Simulation summary

* CdHgSb4S8 in C2/m: HSE06+D3(BJ) directionally averaged hole effective mass (harmonic mean) 0.641 m_0, GH 16.73 GPa, modulus of elasticity (Hill average) 43.80 GPa, highest zone-center phonon frequency of the computed cell 358.9 cm^-1, mixing energy relative to HgSb2S4 and CdSb2S4 in the C2/m structure 10.76 meV atom⁻¹, Poisson's ratio (Hill) 0.309
* Ag2LaYSe4 in P2/m: PBEsol (remark: doubtful) electron effective mass 0.84 m_0
* CoPt3 in I4/mmm: HSE06 lowest zone-center optical phonon frequency (negative if imaginary) -59.72 cm^-1
* Al5As2P3 in R3m, +1.5% biaxial strain in the (0001) plane, other dimensions held: r2SCAN average nearest-neighbor distance 2.409 Å, shortest Al–X distance (X in the first shell) 2.385 Å, d_max from Al to its first coordination shell 2.469 Å
* CuAl5 in Pmmm: r2SCAN density of states N(E) averaged over approximately EF ± 0.2 eV 0.347 states/eV per atom
* V3SnO8 in Immm: optB86b-vdW+U total magnetic moment per atom 0.25 Bohr magnetons per atom
* Mg2ZnO3 in Immm: HSE06+BSE refractive index at 589 nm including excitonic effects 1.951
* Y4CuZn2Al in R-3m: r2SCAN density of states N(E) averaged over approximately EF ± 0.2 eV 0.722 states/eV per atom
* SrPbSb2O4Cl2 in Amm2: PBEsol static k value 18.4
* Ba2AgN in R3m: PBEsol (remark: doubtful) relative permittivity εr (electronic contribution, averaged over directions) 14.91, n∞ (orientational average) 3.862
* ordered InP0.4As0.6 in Cm: PBEsol formation energy from the elements -0.20 eV/atom
* TaV3C4 in Pm-3m: GFN1-xTB (tight binding) lowest zone-center optical phonon frequency (negative if imaginary) 156.8 cm^-1
* MgTaCo2 in P4/mmm, +1.6% biaxial (001) strain at constant perpendicular cell length: HISS density of states N(E) averaged over approximately EF ± 0.2 eV 0.377 states/eV per atom, spin polarization near the Fermi level -16.72 %, maximum site-projected spin moment 1.750 μB
* BaSrMgTeO6 in Cm: RS-DDH calculated bandgap 5.04 eV
* InGa5Te3Se3 in Cm, uniaxially strained by -1% along [010]: r2SCAN+D3(BJ) (remark: without LO-TO splitting) highest phonon wavenumber at q = 0 (without LO–TO splitting) 294 cm^-1
* tetragonal LiYO2 in I41/amd: HSEsol+SOC (remark: without LO-TO splitting) highest phonon wavenumber at q = 0 (without LO–TO splitting) 526 cm^-1